DFT-r2SCAN run on NaHf2N3 (space group P-3m1), -0.5% biaxial strain in the (0001) plane finished: energy relative to the unstrained cell = 0.983 meV/atom, mean in-plane stress, positive in tension = -2.525 GPa
DFT-r2SCAN run on ScGaN₂ (space group Cm), [010] axis strained uniaxially by -2% finished: energy relative to the unstrained cell = 3.227 meV/atom, uniaxial stress, positive in tension = -4.201 GPa
r²SCAN+D4 run on BeHgZnS₃ (space group Imm2), (100)-plane biaxial strain: +1.5% finished: energy relative to the unstrained cell = 3.997 meV/atom, mean in-plane stress, positive in tension = 2.190 GPa
PBE0 run on Hg₃SSe₂ (space group P3m1), [112̄0] axis strained uniaxially by -2.4% finished: energy relative to the unstrained cell = 2.987 meV/atom, uniaxial stress, positive in tension = -1.325 GPa
revTPSS run on ZnTe (space group F4̄3m), [001] axis strained uniaxially by +1.2% finished: energy relative to the unstrained cell = 0.073 meV/atom, uniaxial stress, positive in tension = 0.627 GPa
DFT (LDA) run on CaZnOS (space group P63mc), +0.75% uniaxial strain along [11-20] finished: energy relative to the unstrained cell = 0.311 meV/atom, uniaxial stress, positive in tension = 0.801 GPa
SevenNet-0+D3(BJ) (machine-learned potential) run on chalcopyrite ZnSiSb₂, +1% (100) biaxial strain, out-of-plane dimension fixed finished: energy relative to the unstrained cell = 1.981 meV/atom, mean in-plane stress, positive in tension = 1.140 GPa
SevenNet-0+D3(BJ) (machine-learned potential) run on orthorhombic Sb₂Se₃, -3% (010) biaxial strain, out-of-plane dimension fixed finished: energy relative to the unstrained cell = 10.11 meV/atom, mean in-plane stress, positive in tension = -2.316 GPa
DFT-PBEsol run on ZrGeO₄ (space group Cmmm), (001)-plane biaxial strain: -3% finished: energy relative to the unstrained cell = 24.55 meV/atom, mean in-plane stress, positive in tension = -12.15 GPa
DFT-r2SCAN run on Sr₂Ga₂Al₂TeS₇ (space group Cm), [100] axis strained uniaxially by -1.2% finished: energy relative to the unstrained cell = 0.566 meV/atom, uniaxial stress, positive in tension = -0.612 GPa
LAK run on α-AgGaO₂, (0001)-plane biaxial strain: -3% finished: energy relative to the unstrained cell = 24.23 meV/atom, mean in-plane stress, positive in tension = -10.62 GPa
MACE-MPA-0 (machine-learned potential) run on MgZn₅S₂Se₄ (space group Cm), [001] axis strained uniaxially by -1% finished: energy relative to the unstrained cell = 0.660 meV/atom, uniaxial stress, positive in tension = -0.915 GPa
r²SCAN+D3(BJ)-ATM run on SrZrSO6 (space group P312), +3.6% shear strain between [11-20] and [0001] finished: energy relative to the unstrained cell = 2.171 meV/atom, shear stress = 1.454 GPa
DFT-r2SCAN run on Cd₅S₃Se₂ (space group I4̄m2), +2% [001] uniaxial strain, lateral dimensions fixed finished: energy relative to the unstrained cell = 2.258 meV/atom, uniaxial stress, positive in tension = 1.337 GPa
PET-OMAD-S+D3(BJ) (machine-learned potential) run on MgHg₆Se₅Te₂ (space group R3m), (0001)-plane biaxial strain: -0.8% finished: energy relative to the unstrained cell = 0.827 meV/atom, mean in-plane stress, positive in tension = -0.587 GPa
DFT-r2SCAN run on KInO2 (space group P63/mmc), +2% biaxial strain in the (11-20) plane, other dimensions held finished: energy relative to the unstrained cell = 7.932 meV/atom, mean in-plane stress, positive in tension = 4.177 GPa